| Crystal | Symmetry | Case | Method | Result |
|---|---|---|---|---|
| Hg1 Te3 Zn2 | P3m1, No. 156 | shear strain of +2.4% between the [1-100] and [11-20] directions | Stillinger-Weber (force field) | strain energy 1.111 meV atom⁻¹; tangential stress 0.489 GPa |
| cubic perovskite KTaO3 | - | [001] axis strained uniaxially by -1.2% | r2SCAN | strain energy 2.602 meV atom⁻¹; uniaxial tensile stress (negative in compression) -5.564 GPa |
| Sn2PbGeSe2Te2 | Pm | -0.8% biaxial strain in the (001) plane | LDA | strain energy 0.933 meV atom⁻¹; mean biaxial stress (tension positive) -0.684 GPa |
| SnGe | F-43m | +4.5% biaxial strain in the (001) plane, other dimensions held | PET-OMat-S (machine-learned potential) | strain energy 32.27 meV atom⁻¹; mean biaxial stress (tension positive) 3.474 GPa |
| Ga2 Se6 Zn3 | R3, No. 146 | [0001] axis strained uniaxially by +1% | LDA | strain energy 0.629 meV atom⁻¹; uniaxial tensile stress (negative in compression) 1.051 GPa |
| delafossite PdCoO2 | - | [0001] axis strained uniaxially by +1% | PBEsol | strain energy 1.424 meV atom⁻¹; uniaxial tensile stress (negative in compression) 4.619 GPa |
| Hg1 S1 Se1 Zn1 | R3m, No. 160 | -1% biaxial strain parallel to (0001) | Stillinger-Weber (force field) | strain energy 1.729 meV atom⁻¹; mean biaxial stress (tension positive) -1.152 GPa |
| weberite-type La3TaO7 | Cmcm, No. 63 | [010] axis strained uniaxially by -1% | PBEsol | strain energy 0.651 meV atom⁻¹; uniaxial tensile stress (negative in compression) -1.426 GPa |
| zinc-blende BeSe | F-43m, No. 216 | shear strain of +1.5% between the [001] and [110] directions | GFN1-xTB (tight binding) | strain energy 1.044 meV atom⁻¹; tangential stress 1.318 GPa |
| As2 Ba4 Br1 H1 | R-3m, No. 166 | +1.5% biaxial strain parallel to (0001) | PBEsol | strain energy 1.401 meV atom⁻¹; mean biaxial stress (tension positive) 0.448 GPa |
| Cd3 S1 Se2 Te1 Zn1 | Cm, No. 8 | [010] axis strained uniaxially by +3% | Stillinger-Weber (force field) | strain energy 5.270 meV atom⁻¹; uniaxial tensile stress (negative in compression) 2.084 GPa |
| TeSe2 | R-3m | +3% biaxial strain in the (0001) plane | r²SCAN+D3(BJ) | strain energy 13.32 meV atom⁻¹; mean biaxial stress (tension positive) 2.448 GPa |
| AlBP2 | P-4m2 | -1.5% uniaxial strain along [110], other dimensions held | r²SCAN+D3(BJ) | strain energy 2.141 meV atom⁻¹; uniaxial tensile stress (negative in compression) -2.828 GPa |
| Ge8 Si1 Sn3 | P3m1, No. 156 | shear strain of +2.25% between the [11-20] and [0001] directions | GFN1-xTB (tight binding) | strain energy 0.847 meV atom⁻¹; tangential stress 0.466 GPa |
| Au1 Cu1 I4 Rb1 Tl1 | C2, No. 5 | [100] axis strained uniaxially by +0.5% | PBEsol | strain energy 0.063 meV atom⁻¹; uniaxial tensile stress (negative in compression) 0.107 GPa |
| O4 Sn1 Sr2 | Cmce, No. 64 | -3% biaxial strain parallel to (100) | r2SCAN | strain energy 22.25 meV atom⁻¹; mean biaxial stress (tension positive) -8.365 GPa |
| Ag1 Cs2 Se4 Ta1 | Fddd, No. 70 | under uniaxial strain of +2% in the [010] direction, other dimensions fixed | r2SCAN | strain energy 0.900 meV atom⁻¹; uniaxial tensile stress (negative in compression) 0.393 GPa |
| Cr1 Pt4 V1 | Pmmm, No. 47 | [010] axis strained uniaxially by +3% | SevenNet-l3i5 (machine-learned potential) | strain energy 2.492 meV atom⁻¹; uniaxial tensile stress (negative in compression) 1.872 GPa |
| N1 Nb1 O2 Sr1 | I4cm, No. 108 | [110] axis strained uniaxially by -1% | r²SCAN+rVV10 | strain energy 1.074 meV atom⁻¹; uniaxial tensile stress (negative in compression) -2.598 GPa |
| Os1 P4 Si4 | P1, No. 1 | [010] axis strained uniaxially by +1.5% | r2SCAN | strain energy 2.681 meV atom⁻¹; uniaxial tensile stress (negative in compression) 3.387 GPa |
| Ge1 Si1 | P4_322, No. 95 | under uniaxial strain of +2.4% in the [001] direction, other dimensions fixed | WC | strain energy 5.244 meV atom⁻¹; uniaxial tensile stress (negative in compression) 3.169 GPa |
| Cl4 Cs1 K2 Tl1 | P2/m, No. 10 | +2.4% biaxial strain parallel to (001) | MACE-MPA-0 (machine-learned potential) | strain energy 3.423 meV atom⁻¹; mean biaxial stress (tension positive) 0.625 GPa |
| As2 Cd1 Mg1 P2 Sn2 | P1, No. 1 | under uniaxial strain of +3% in the [100] direction, other dimensions fixed | r2SCAN | strain energy 6.115 meV atom⁻¹; uniaxial tensile stress (negative in compression) 2.427 GPa |
| 3R-MoS2 | R3m, No. 160 | shear strain of +2.4% between the [1-100] and [0001] directions | r²SCAN+D3(BJ) | strain energy 0.603 meV atom⁻¹; tangential stress 0.469 GPa |
| ilmenite-type ZnTiO3 | - | +2.4% biaxial strain parallel to (0001) | r2SCAN | strain energy 15.39 meV atom⁻¹; mean biaxial stress (tension positive) 9.778 GPa |
| zinc-blende InN | - | [111] axis strained uniaxially by +1.2% | PBEsol | strain energy 1.369 meV atom⁻¹; uniaxial tensile stress (negative in compression) 2.426 GPa |
| Ag2 Cd1 Se4 Si1 | I-42m, No. 121 | under uniaxial strain of +1% in the [001] direction, other dimensions fixed | r2SCAN | strain energy 0.544 meV atom⁻¹; uniaxial tensile stress (negative in compression) 0.675 GPa |
| Li1 Na1 O4 Si1 Sr1 | I-4, No. 82 | (001) biaxial strain, ε∥ = -3%, ε⊥ = 0 | PBEsol | strain energy 16.47 meV atom⁻¹; mean biaxial stress (tension positive) -8.066 GPa |
| B1 Cl1 Se1 | Amm2, No. 38 | [010] axis strained uniaxially by +2% | r²SCAN+D3(BJ) | strain energy 0.420 meV atom⁻¹; uniaxial tensile stress (negative in compression) 0.266 GPa |
| Cu2 Ge1 Hg1 S2 Te2 | C2, No. 5 | -1% biaxial strain parallel to (010) | PET-OMat-S (machine-learned potential) | strain energy 0.917 meV atom⁻¹; mean biaxial stress (tension positive) -0.609 GPa |
| Cs1 H2 K1 S2 | Pm, No. 6 | (100) biaxial strain, ε∥ = +2%, ε⊥ = 0 | PBEsol | strain energy 2.184 meV atom⁻¹; mean biaxial stress (tension positive) 0.631 GPa |
| Se1 Zn1 | - | shear strain of +1.8% between the [110] and [001] directions | PBEsol | strain energy 0.898 meV atom⁻¹; tangential stress 0.713 GPa |